First-principles data

PbNb3S6 in P63/mcm, holes
functional: r2SCAN with spin–orbit coupling
remark: The undoped crystal's own electrons and holes change the coefficient by 10 μV/K or more up to 10²¹ per cm³ at 300 K, up to 10²¹ at 600 K and up to 10²¹ at 900 K, and the second set's often at heavier doping and lower temperature too. Those values hang on the overlap, and on giving electrons and holes the same relaxation time. r2SCAN can close a real gap. HSE06 gives these bands no gap
Seebeck coefficient at 600 K (doping 1e+18 per cm³): 29 μV/K
Seebeck coefficient at 600 K (doping 1e+19 per cm³): 29 μV/K
Seebeck coefficient at 600 K (doping 1e+20 per cm³): 28 μV/K
Seebeck coefficient at 600 K (doping 1e+21 per cm³): 22 μV/K

NiV2O6 in C2/m
functional: r2SCAN+U
highest phonon frequency: 993 cm-1
highest longitudinal phonon frequency at gamma: 993 cm-1
mean phonon frequency: 407 cm-1
Debye temperature of the mean phonon frequency: 780 K
widest phonon gap: 0 cm-1
zero point energy: 75.6 meV/atom